DFT results

PdPtGe2S8 (space group C2/m)
functional: vdW-DF2
theoretical energy band gap: 0.64 eV

MgBe2N2 (space group P-3m1), (10-11) surface, 13.6 Å film
functional: PBEsol+D3
theoretical min. direct gap: 3.179 eV

MoAl5 (space group R-3c, rhombohedral), substitutional Au impurity at the Mo site (AuMo), substitution level 1/8
functional: r2SCAN meta-GGA
ΔE_sub: 2.23 eV

W2Se3Te, substitutional S impurity at the Se site (SSe) (site 1 of 3) in a sheet, 5.56% S-doped
functional: r2SCAN meta-GGA
remark: doubtful
E_vac − E_CBM: 5.18 eV

kesterite-type Cu2ZnGeS4, substitutional Pb impurity at the Cu site (PbCu) (site 1 of 2), substitution level 1/8
functional: GGA-PBEsol
ΔE_sub: 2.20 eV

YNi2Zn4(100) slab (space group I4/mmm, tetragonal), 9.5 Å thick film
functional: PET-OMat-S (machine-learned potential)
surface energy σ: 1.18 J/m2

CoPt5 (space group Cmmm), (010) surface, 17.4 Å film
functional: MEAM (force field)
surface energy σ: 2.33 J/m2

Mg6RhBi2(10-10) slab (space group P-62m, hexagonal), 14.0 Å thick film
functional: GGA-PBEsol
density of states within about 0.2 eV of the Fermi energy: 0.249 states/eV per atom